| Crystal | Case | Functional | Remark | Result |
|---|---|---|---|---|
| the aqueous cleavage of the Si-Si bond of SiH2(OH)-Si(GeH3)3 (a cluster model of SiGe) by water | 3 further explicit waters, in pure water, direct path with no adduct | ωB97M-V/SMD//B3LYP-D4 | this method missed its lab check | reactant-complex free energy at 25 °C, referenced to the free reactants 17.4 kJ mol⁻¹; Gibbs energy of the first transition state relative to the separated reactants (Si-O forms, Si-Si breaks and 2 H transfers, 25 °C) 89.2 kJ/mol; ΔG(INT) relative to isolated reactants (bond cleaved, new group on central atom, T = 25 °C) 60.9 kJ mol⁻¹; free energy of the product complex with respect to the isolated reactants at 25 °C -73.6 kJ mol⁻¹ |
| Ti–N bond cleavage in TiF3-NH2 (a cluster model of the oxidized titanium nitride surface) by F⁻ in aqueous solution | 3 further explicit waters, etchant at 1 mol/L, a path on which the metal first binds the new group | r2SCAN-D4/SMD//B3LYP-D4 | this method missed its lab check; includes the metal's uptake of water; the metal may hold too few waters | reactant-complex free energy at 25 °C, referenced to the free reactants -90.6 kJ mol⁻¹; ΔG‡(TS1) vs. separated reactants (Ti–F formation, 25 °C) -69.0 kJ mol⁻¹; Gibbs free energy of the intermediate (bond intact, new non-water ligand on the metal) relative to the separated reactants at 25 °C -133.1 kJ mol⁻¹; Gibbs energy of the Ti–N cleavage transition state (TS2) at 25 °C measured from the reactants at infinite separation -94.4 kJ mol⁻¹; free energy of the product complex with respect to the isolated reactants at 25 °C -129.6 kJ mol⁻¹ |